Calculated properties

MnMgLa2Sr2O8 in Pmm2
functional: r²SCAN+U shifted to the HSE06 gap
onset of direct absorption at 1 per μm: 3.82 eV
calculated onset above band gap: 0.07 eV
onset of direct absorption at 10 per μm: 4.61 eV
direct absorption at 589 nm: 0.00 per μm
efficiency of an ideal solar cell 0.5 μm thick by direct absorption: 0.2 %

C15H11FN2O3S in P-1
functional: r²SCAN+rVV10 shifted to the HSE06 gap
onset of direct absorption at 1 per μm: 3.50 eV
calculated onset above band gap: 0.07 eV
onset of direct absorption at 10 per μm: 3.60 eV
direct absorption at 589 nm: 0.00 per μm
efficiency of an ideal solar cell 0.5 μm thick by direct absorption: 1.3 %

titanium(III) phosphate in Pnma
functional: r²SCAN+U shifted to the HSE06 gap
onset of direct absorption at 1 per μm: 3.17 eV
calculated onset above band gap: 0.11 eV
onset of direct absorption at 10 per μm: 3.38 eV
direct absorption at 589 nm: 0.00 per μm
efficiency of an ideal solar cell 0.5 μm thick by direct absorption: 2.6 %

C10H8O6Pb in C2/c
functional: r²SCAN+rVV10 shifted to the HSE06 gap
onset of direct absorption at 1 per μm: 5.24 eV
calculated onset above band gap: 0.11 eV
onset of direct absorption at 10 per μm: 5.28 eV
direct absorption at 589 nm: 0.00 per μm
efficiency of an ideal solar cell 0.5 μm thick by direct absorption: 0.0 %

Cd2K3Cl2F5 in I4/mmm
functional: r²SCAN shifted to the HSE06 gap
onset of direct absorption at 1 per μm: 5.82 eV
calculated onset above band gap: 0.54 eV
onset of direct absorption at 10 per μm: 7.03 eV
direct absorption at 589 nm: 0.00 per μm
efficiency of an ideal solar cell 0.5 μm thick by direct absorption: 0.0 %

NiSrF4 in Cmc21
functional: r²SCAN+U shifted to the HSE06 gap
onset of direct absorption at 1 per μm: 6.47 eV
calculated onset above band gap: 0.06 eV
onset of direct absorption at 10 per μm: 6.99 eV
direct absorption at 589 nm: 0.00 per μm
efficiency of an ideal solar cell 0.5 μm thick by direct absorption: 0.0 %

SnMn3O8 in R-3m
functional: r²SCAN+U shifted to the HSE06 gap
onset of direct absorption at 1 per μm: 3.72 eV
calculated onset above band gap: 0.14 eV
onset of direct absorption at 10 per μm: 4.12 eV
direct absorption at 589 nm: 0.00 per μm
efficiency of an ideal solar cell 0.5 μm thick by direct absorption: 0.5 %

ordered BI2Br in Pm
functional: r²SCAN+rVV10 shifted to the HSE06 gap
onset of direct absorption at 1 per μm: 3.94 eV
calculated onset above band gap: 0.42 eV
onset of direct absorption at 10 per μm: 4.14 eV
direct absorption at 589 nm: 0.00 per μm
efficiency of an ideal solar cell 0.5 μm thick by direct absorption: 0.1 %

CsIn(HPO4)2 in P21/c
functional: r²SCAN shifted to the HSE06 gap
onset of direct absorption at 1 per μm: 6.95 eV
calculated onset above band gap: 0.79 eV
onset of direct absorption at 10 per μm: 7.60 eV
direct absorption at 589 nm: 0.00 per μm
efficiency of an ideal solar cell 0.5 μm thick by direct absorption: 0.0 %

NpPb2O5 in Immm
functional: r²SCAN shifted to the HSE06 gap
onset of direct absorption at 1 per μm: 3.37 eV
calculated onset above band gap: 0.34 eV
onset of direct absorption at 10 per μm: 3.74 eV
direct absorption at 589 nm: 0.00 per μm
efficiency of an ideal solar cell 0.5 μm thick by direct absorption: 1.9 %

KHgSbBr6 in P312
functional: r²SCAN+rVV10 shifted to the HSE06 gap
onset of direct absorption at 1 per μm: 3.26 eV
calculated onset above band gap: 0.47 eV
onset of direct absorption at 10 per μm: 3.91 eV
direct absorption at 589 nm: 0.00 per μm
efficiency of an ideal solar cell 0.5 μm thick by direct absorption: 1.0 %

langasite-type Zn3La3Ge2SbO14
functional: r²SCAN shifted to the HSE06 gap
onset of direct absorption at 1 per μm: 5.08 eV
calculated onset above band gap: 0.31 eV
onset of direct absorption at 10 per μm: 6.04 eV
direct absorption at 589 nm: 0.00 per μm
efficiency of an ideal solar cell 0.5 μm thick by direct absorption: 0.0 %

Ta2Zn4O9 in P-3c1
functional: r²SCAN shifted to the HSE06 gap
onset of direct absorption at 1 per μm: 5.22 eV
calculated onset above band gap: 0.45 eV
onset of direct absorption at 10 per μm: 5.85 eV
direct absorption at 589 nm: 0.00 per μm
efficiency of an ideal solar cell 0.5 μm thick by direct absorption: 0.0 %

NpAcTmO6 in P-31c
functional: r²SCAN shifted to the HSE06 gap
remark: 4f levels left out
onset of direct absorption at 1 per μm: 3.97 eV
calculated onset above band gap: 0.04 eV
onset of direct absorption at 10 per μm: 4.91 eV
direct absorption at 589 nm: 0.00 per μm
efficiency of an ideal solar cell 0.5 μm thick by direct absorption: 0.0 %

BiYO3 in Pnma
functional: r²SCAN shifted to the HSE06 gap
onset of direct absorption at 1 per μm: 4.36 eV
calculated onset above band gap: 0.42 eV
onset of direct absorption at 10 per μm: 4.53 eV
direct absorption at 589 nm: 0.00 per μm
efficiency of an ideal solar cell 0.5 μm thick by direct absorption: 0.0 %

CaScO4B in Pnma
functional: r²SCAN shifted to the HSE06 gap
onset of direct absorption at 1 per μm: 6.39 eV
calculated onset above band gap: 0.20 eV
onset of direct absorption at 10 per μm: 6.73 eV
direct absorption at 589 nm: 0.00 per μm
efficiency of an ideal solar cell 0.5 μm thick by direct absorption: 0.0 %